DFT results

Within LAK on r2SCAN geometries, Br-doped ZnO (P63mc, 2.78% of O sites substituted, 1.2×10²¹ cm⁻³) (periodic charge-neutral doping, pristine r2SCAN lattice constants, SOC not included) (remark: not checked against measurements) is found to have a n/N$_D$ of 1.

Within DFT (r2SCAN), interstitial H in amorphous In-Ga-Zn oxide (In:Ga:Zn = 4:1:1) (charge -1, as a hydroxyl whose O is bonded to In at 2.16 Å, Zn at 2.21 Å, In at 2.40 Å, with the next O 1.52 Å from H) (remark: a learned potential made the glass; this method's wavenumbers just missed their lab check) is found to have a harmonic O-H stretching frequency of 2920 cm-1, a R_O-H of 1.002 Å and a net Bader charge of H of 0.62 e.

Within ωB97M-V//ωB97X-D3(BJ), the dissociation of SiClBr$_2$⁻ into SiClBr and Br⁻ in the gas phase (remark: not checked against measurements) is found to have a dissociation energy (T = 0 K) of 1.89 eV.

oxygen vacancy near the a-Al$_2$O$_3$/a-InGa$_3$Zn$_2$O$_8$ interface (1.9 Å into the amorphous Al2O3 from interface 2, total charge +2, reaction: H in the O vacancy + H on a nearby anion → the vacancy + H2) was studied in r2SCAN + transition-state theory with a kT/h prefactor (remark: one path at one site in one model; not checked against measurements), where its order of magnitude, log10(k/s⁻¹), of the forward rate with zero-point vibrational energy correction at 125 °C equals 0.8, its order of magnitude, log10(k/s⁻¹), of the forward rate with zero-point vibrational energy correction at 400 °C equals 6.0, its decadic logarithm of the ZPVE-corrected rate constant of the reverse reaction in s⁻¹ at 125 °C equals 5.0 and its decadic logarithm of the ZPVE-corrected rate constant of the reverse reaction in s⁻¹ at 400 °C equals 8.5.

Within HSE06 + a hydrogenic model with r2SCAN's band mass, an Er atom occupying a Mo lattice site (ErMo) in molybdenite (molybdenum(IV) sulfide) [P6$_3$/mmc] (remark: not checked against measurements; 4f levels left out) is found to have a trap level E$_t$ − E$_v$ (-1/0) of 0.09 eV and a trap depth E$_c$ − E$_t$ (-1/0) of 1.36 eV.

the transition state of the gas-phase silylation Cu(Me-amd) + SiH4 → Cu(SiH3) + HMe-amd (singlet path; HMe-amd: N,N'-dimethylacetamidine, Me-amd: N,N'-dimethylacetamidinate) was studied in ωB97X-D3(BJ), where its distance between the H and N atoms of the bond being made equals 1.51 Å and its MBO(H···N) for the bond being formed equals 0.20.

niobium disilicide (NbSi$_2$) [P6$_2$22] (at stoichiometry) was studied in PBEsol + transition-state theory with r2SCAN vibrations (remark: the same calculation in r2SCAN missed its lab check on diffusion in compounds; a lower path may exist), where its Arrhenius activation energy of the basal-plane mass-transport diffusion coefficient of Si (not the tracer coefficient) at 300 °C equals 3.03 eV, its lg(D$_{⊥c}$/(cm²/s)) of Si, net-transport non-tracer diffusivity, T = 100 °C equals -42.5, its lg(D$_{⊥c}$/(cm²/s)) of Si, net-transport non-tracer diffusivity, T = 300 °C equals -28.2 and its lg(D$_{⊥c}$/(cm²/s)) of Si, net-transport non-tracer diffusivity, T = 400 °C equals -24.2.

the aqueous oxidation of the Ge-H bond of GeH(SiH3)(OH)-H (a cluster model of SiGe) by HO2⁻ (3 further explicit waters, etchant at 1 mol/L, multistep oxidation) was studied in DLPNO-CCSD(T)/CBS//B3LYP-D4 plus ωB97M-V/SMD solvation (remark: this method missed its lab check), where its Gibbs free energy of the reactant complex relative to the separated reactants at 25 °C equals 12.1 kJ mol⁻¹, its relative Gibbs energy of the intermediate adduct (25 °C, separated reactants taken as zero) equals 25.1 kJ mol⁻¹, its Gibbs free energy of TS2 (H–O bond formation, Ge–H and O–O bond cleavage) relative to the separated reactants at 25 °C equals 107.1 kJ mol⁻¹ and its Gibbs free energy of the product complex relative to the separated reactants at 25 °C equals -375.7 kJ mol⁻¹.

the solution-phase reaction SiH$_2$F(SiH$_3$) + H$_2$O → SiH$_2$F(OH) + SiH$_4$ (solvent: water) (un-ionized molecules at 1 M in pure water, without explicit solvation) was studied in PBE0-D3(BJ)/SMD//B3LYP-D4 (remark: checked against only a few measurements), where its ΔG of reaction (25 °C) equals -100.6 kJ mol⁻¹.

Within DFT (r2SCAN), a metal with a share of the trapped electrons at an O vacancy holding one H (charge -1; with two electrons trapped on metals) in indium zinc oxide (amorphous, 1 In per 1 Zn) (remark: such values missed their lab check, which had only other elements; a learned potential made the glass; most sites may ionize in a larger cell; some sites aren't minima in HSE06; most sites are probably less stable than at charge +1) is found to have a site-averaged magnitude of C_Q for ¹¹⁵In (8 sites with In in that position) of 263 MHz, a minimum magnitude of the ¹¹⁵In quadrupolar coupling constant C_Q over 8 In sites of 62 MHz, a largest absolute ¹¹⁵In quadrupole coupling constant C_Q among 8 sites where the atom is In of 520 MHz and a 1σ variation over 8 In sites in the unsigned ¹¹⁵In NMR quadrupolar coupling C_Q of 142 MHz.

polar orthorhombic (Pca21) ZrO2 with Y on 12.5% of the cation sites and F on 6.25% of the anion sites (stress-free, one quasi-random Zr28Y4O60F4 cell, uniform polarization reversal with oxygen crossing the cation planes, through Pbcm) was studied in DFT (r2SCAN) (remark: not checked against measurements), where its ferroelectric switching barrier equals 136.9 meV per formula unit, its end-point energy difference of the switching path (final minus initial) at fixed dopant arrangement equals 2.2 meV per formula unit and its ½ΔP on switching, c-axis component equals 64.2 μC/cm2.

the Al vacancy on Al-terminated A15 Mo3Al(111) (without reconstruction, thermodynamically most stable termination) was studied in DFT-PBEsol (remark: the same calculation in r2SCAN missed its lab check on pure metals' adatoms; its lowest form is Al vacancy plus Al on Mo's site plus Mo on Al's site; this ideal face wouldn't be stable in equilibrium), where its energy barrier to migration equals 2.54 eV, its total activation energy of diffusion (E$_{form}$ + E$_{mig}$), stoichiometric crystal at 300 °C equals 2.96 eV and its migration barrier counted from the lowest metastable state on its path equals 2.01 eV.

Within ωB97M-V/C-PCM//B3LYP-D4 with no outer waters and a literature proton hydration energy, [TaO(OH)$_4$(H$_2$O)]⁻ = [TaO(OH)$_5$]²⁻ + H⁺ (aqueous) (remark: the same calculation in ωB97M-V/SMD missed its lab check) is found to have an acid ionization constant (pK_a) at 25 °C of 16.3.

the gas-phase dissociative ionization e⁻ + TiCl3(acac) → TiCl2(acac) + Cl⁺ + 2 e⁻ (acac: acetylacetonato) was studied in B2GP-PLYP-D3(BJ)//ωB97X-D3(BJ) (remark: not checked against measurements), where its thermochemical threshold at 0 K equals 16.14 eV.

a near-interface Ga dangling bond with three N back-bonds at Si$_3$N$_4$ on both polar faces of Al$_{0.25}$Ga$_{0.75}$N (0.6 Å into the Al0.25Ga0.75N from interface 1, the metal face, (0001), of Al0.25Ga0.75N against Si3N4, total charge 0, reaction: Ga• + H2O → Ga-OH + H) was studied in DFT (r2SCAN) (remark: one path at one site in one model; the bonds that change differ from those named; a higher saddle may be missing; the products have a lower arrangement; only H's modes are counted; not checked against measurements), where its change in forward barrier height due to zero-point energy, for hydrogen equals -0.242 eV, its change in forward barrier height due to zero-point energy, deuterated equals -0.171 eV, its ZPE(transition state) − ZPE(final state) for hydrogen equals -0.042 eV, its zero-point energy correction to the reverse barrier for deuterium equals -0.030 eV, its ZPE correction to the reaction energy (H) equals -0.200 eV and its zero-point energy correction to the reaction energy, with deuterium equals -0.142 eV.

SiC (polytype 3C, space group F-43m, dopant P, C-site dopant occupancy 3.12%, concentration 1.5×10²¹ cm⁻³) (periodic charge-neutral doping, pristine r2SCAN lattice constants, SOC not included) was studied in TASK on r2SCAN geometries (remark: not checked against measurements), where its doping-induced valence band edge shift (aligned at the host cores) equals -0.006 eV, its valence-band-edge spectral weight after doping equals 97 %, its P character at the top of the valence band equals 4.6 %, its CBM energy of the doped crystal relative to the pristine CBM, after alignment at the host cores equals -0.144 eV, its retained spectral weight at the conduction band minimum (CBM) equals 99 % and its P contribution to the conduction band minimum equals 3.2 %.

I-atom loss on electron ionization of gaseous HfCl$_3$I (products: HfCl$_3$⁺ + I + 2 e⁻) was studied in PBE0-D3(BJ)//ωB97X-D3(BJ) (remark: not checked against measurements), where its thermochemical threshold at 0 K equals 11.45 eV.

Within r2SCAN+rVV10 on rev-vdW-DF2 geometries, an ordered monolayer of the silanetriol C10H7F17O3Si (O-H* + R-Si(OH)3 → O-Si(OH)2R* + H2O, R = 1H,1H,2H,2H-perfluorodecyl) on β-phase Si$_3$N$_4$(0001) (areal densities: OH 6.0 nm⁻², NH 6.0 nm⁻²) (molecules packed at 2 per nm², 1 to a cell) (remark: not checked against measurements; the silanes aren't cross-linked) is found to have an energy of reaction per attached molecule starting from the unfunctionalised substrate and the gas (negative if downhill) of -1.40 eV.

Within LAK on r2SCAN geometries, InGaZnO$_4$ in the R3m structure with 11.1% Ge occupancy of the In positions (dopant density 1.4×10²¹ cm⁻³) (periodically doped crystal, Ga and Zn segregated by layer, neutral dopants, cell held at the pristine r2SCAN size and shape, no spin-orbit interaction) (remark: not checked against measurements) is found to have a doping-induced valence band edge shift (aligned at the host cores) of 0.015 eV, a valence-band-edge spectral weight after doping of 98 %, a Ge character at the top of the valence band of 0.0 %, a CBM energy of the doped crystal relative to the pristine CBM, after alignment at the host cores of -0.161 eV, a retained spectral weight at the conduction band minimum (CBM) of 97 % and a Ge contribution to the conduction band minimum of 3.9 %.

tetragonal (P42/nmc) Hf0.5Zr0.5O2 with Gd on 6.25% of the cation sites and compensating vacancies on 1.56% of the O sites (clamped to the polar phase's (001) plane at +1% biaxial strain, in its own lowest orientation, one quasi-random Hf15Zr15Gd2O63 cell) was studied in DFT (r2SCAN) (remark: not checked against measurements; the tetragonal cell is distorted, and is tetragonal only on average; 4f levels left out), where its theoretical E$_g$ (counting any defect levels) equals 4.54 eV.

Within DFT (r2SCAN), a Fe atom occupying a Ga lattice site (FeGa) in alpha-gallium mononitride (most favourable atomic arrangement for each defect charge) (remark: not checked against measurements) is found to have a minimum principal component of the elastic dipole tensor for q = 0 (positive = expansive) of 0.9 eV, an intermediate eigenvalue of the elastic dipole tensor in charge state 0 (positive for lattice expansion) of 1.2 eV and an elastic dipole tensor, max. principal value (q = 0, > 0 for expansion) of 1.2 eV.

gaseous ZrClBr3 (name: tribromochlorozirconium) was studied in binary-encounter-Bethe (BEB) theory on Hartree-Fock orbitals with an ωB97M-V threshold (remark: not checked against measurements; Hartree-Fock's electronic state may differ from DFT's), where its maximum total EI cross section equals 17.6 Å² and its electron energy at the ionization cross section maximum equals 66 eV.

Within DFT (r2SCAN), Ti_Si at the (011) twin boundary in C54 TiSi$_2$ (substituting for Si 2.0 Å from the boundary plane, one antisite atom per 1.13 nm², with a the shortest axis and c the longest) (remark: not checked against measurements) is found to have an impurity segregation energy with respect to a substitutional lattice site in bulk TiSi$_2$ (negative if bound) of 0.05 eV.

La_Hf–V_O pair at the 180° (100) DW in polar o-phase HfO$_2$ (Pca2_1) (tetragonal mode unflipped at the wall, zero polar-layer shift, total defect charge +1, sites (0.5, 0, 0.5) and (0.25, -0.25, 0.25) of the nonpolar prototype cell, 3-fold O site, areal pair density 1/(51 Å²)) was studied in r2SCAN+rVV10 (remark: the defect changes its form as the wall passes), where its minimum La bond length at the lowest-energy domain-wall site equals 2.20 Å, its AIM charge of La (Bader partitioning) at its optimal site at the domain wall equals 2.13 e, its distance from La to its nearest bonded neighbour in the preferred domain equals 2.27 Å and its Bader charge on La in the energetically favored domain equals 2.11 e.

An F atom (bonded to Ti; one of 4 alike) of gaseous titanium tetrafluoride (TiF4) (free molecule) was studied in PBEsol ΔSCF on r2SCAN+rVV10 geometries, where its F 1s BE (vs. E$_{vac}$, one-point calibration to experiment) equals 692.81 eV and its F 1s XPS chemical shift referenced to the F atom bonded to H in the free HF molecule equals -1.50 eV.

Within transition-state theory with Eckart tunneling on ωB97M-V//ωB97X-D3(BJ), the exchange reaction TaCl$_5$(g) + SiH$_2$Cl$_2$(g) → TaHCl$_4$(g) + SiHCl$_3$(g) (remark: not checked against measurements) is found to have a log10(k$_∞$/cm³ molecule⁻¹ s⁻¹) at 100 °C of -24.9, a log10(k$_∞$/cm³ molecule⁻¹ s⁻¹) at 200 °C of -22.8, a log10(k$_∞$/cm³ molecule⁻¹ s⁻¹) at 300 °C of -21.4 and a log10(k$_∞$/cm³ molecule⁻¹ s⁻¹) at 400 °C of -20.4.

an isolated neutral Ca–Ag atom pair (lowest-lying state found, rV(r)/(Z_1Z_2) in atomic units) was studied in scalar-relativistic r2SCAN (remark: not checked against measurements), where its screening function χ at an internuclear separation of 1.2 Å equals 0.00473, its screening function χ at an internuclear separation of 1.3 Å equals 0.00336, its screening function χ at an internuclear separation of 1.4 Å equals 0.00237, its screening function χ at an internuclear separation of 1.5 Å equals 0.00167, its screening function χ at an internuclear separation of 1.6 Å equals 0.00114 and its screening function χ at an internuclear separation of 1.8 Å equals 0.000493.

Within DD-PBE0, interstitial H in amorphous In-Ga-Zn oxide (In:Ga:Zn = 5:1:6) (162-atom sample no. 3, Fermi level at the conduction band minimum, against ½H2) (remark: a learned potential made the glass; not checked against measurements) is found to have an E$_f$ at the most stable site (q = +1) of -1.08 eV and a defect formation energy at the lowest-energy site (q = -1, only the hydride counted for q = -1) of 0.50 eV.

Ir on Ti's site in amorphous TiSi (mean over sites) was studied in PBEsol on r2SCAN geometries (remark: not checked against measurements; a learned potential made the glass), where its site-substitution energy against elemental bulk Ir and Ti equals 0.07 eV.

Within LAK on r2SCAN geometries, a Zn atom (bonded to 4 O; 3.87 Å from the defect) at an O vacancy holding one H (charge +1; as H on metal; the missing O was bonded to 1 Ga and 2 Zn; nearest metals Ga at 1.7 Å, Zn at 1.9 Å, Zn at 2.9 Å, Ga at 3.4 Å and Zn at 3.4 Å) in amorphous multicomponent oxide with In, Ga and Zn cations in a mole ratio of 1:1:4 (remark: such values missed their lab check; a learned potential made the glass) is found to have a C_Q (e²qQ/h) of ⁶⁷Zn of -20.1 MHz.

Within DD-PBE0, interstitial O in amorphous InGaZnO4 (cooled at 3 K/ps) (at a site where it rests at charge 0 as a peroxide ion, with O bonded to Zn at 2.08 Å, Ga at 2.20 Å, Zn at 2.21 Å, and O bonded to Ga at 1.93 Å, In at 2.20 Å) (remark: a learned potential made the glass; not checked against measurements, and a related check on crystals missed; one site in one model) is found to have a trap depth E$_c$ − E$_t$ (-2/0) of 1.10 eV and a trap level E$_t$ − E$_v$ (-2/0) of 2.33 eV.

the dipolar dissociation (DD) channel e + SO$_2$Br$_2$ → Br⁻ + [SO$_2$Br]⁺ + e (gas phase, rearranged cation) was studied in r2SCAN-D4//ωB97X-D3(BJ) (remark: not checked against measurements), where its thermochemical threshold at 0 K equals 8.58 eV.